DFT results

1. Zn_Hf near the a-HfO<sub>2</sub>/a-InGaZnO<sub>4</sub> interface, at a depth of 0.5 Å in amorphous HfO<sub>2</sub> from interface 2, 8-fold coordinated by O: HISS (remark: one site in one model; shallow levels aren't counted; includes a wider rearrangement of the stack) stable charge with the Fermi level at the VBM of amorphous InGaZnO4 2 e, stable charge with the Fermi level at the CBM of amorphous InGaZnO4 -2 e
2. O-deficient site (V_O) with added N close to the a-Al<sub>2</sub>O<sub>3</sub>/a-InGaZnO<sub>4</sub> interface, distance from interface 2 into the amorphous Al<sub>2</sub>O<sub>3</sub>: 0.4 Å: TASK (remark: one site in one model; shallow levels aren't counted; includes a wider rearrangement of the stack; a more oxidized form may be more stable) stable charge with the Fermi level at the VBM of amorphous InGaZnO4 5 e
3. Cu_Ga near the a-SiO<sub>2</sub>/a-InGaZnO<sub>4</sub> interface, distance from interface 1 into the amorphous InGaZnO<sub>4</sub>: 2.8 Å: HSE06 (remark: one site in one model; shallow levels aren't counted; includes a wider rearrangement of the stack) stable charge with the Fermi level at the VBM of amorphous InGaZnO4 2 e, stable charge with the Fermi level at the CBM of amorphous InGaZnO4 -1 e